## Os2Sb2TeS (P-1)
r2SCAN results
volume: 21 Å³/atom

## monoclinic ordered Cd₀.₅Hg₀.₅Se₀.₂₅Te₀.₅S₀.₂₅ (Cm, #8)
PBEsol results
volume: 30 Å³/atom